DFT results

Q: What does LAK with a full core hole on r2SCAN geometries give for an O atom (neighbours Zn at 1.87 Å (which has 4 O), Zn at 1.90 Å (4 O), In at 2.09 Å (5 O)) in amorphous InGaZnO_x (In/Ga/Zn molar ratio 1/1/2) (melt-quench model no. 8, without defects, 1 eV smearing, energy calibration from the experimental ZnO peak position) (remark: such values missed their lab check; a learned potential made the glass)?
A: The peak energy of the O K-edge absorption (5th of 5 peaks) is 546.4 eV.

Q: What does r2SCAN with a full core hole give for an O atom (neighbours Ga at 1.77 Å (which has 4 O), Zn at 1.93 Å (4 O), Zn at 2.06 Å (4 O)) in amorphous gallium-zinc oxide (1:1 Ga:Zn) (melt-quench model no. 2, without defects, 1 eV smearing, energy calibration from the experimental ZnO peak position) (remark: such values missed their lab check; a learned potential made the glass)?
A: The peak energy of the O K-edge absorption (5th of 5 peaks) is 544.6 eV.

Task: estimate the r2SCAN with a full core hole result for an O atom (neighbours In at 2.04 Å (which has 5 O), In at 2.05 Å (6 O), In at 2.16 Å (5 O)) in amorphous indium-gallium oxide (1:1 In:Ga) (melt-quench model no. 6, without defects, 1 eV smearing, energy calibration from the experimental ZnO peak position) (remark: such values missed their lab check; a learned potential made the glass).
Answer: peak energy of the O K-edge absorption (5th of 5 peaks) 547.1 eV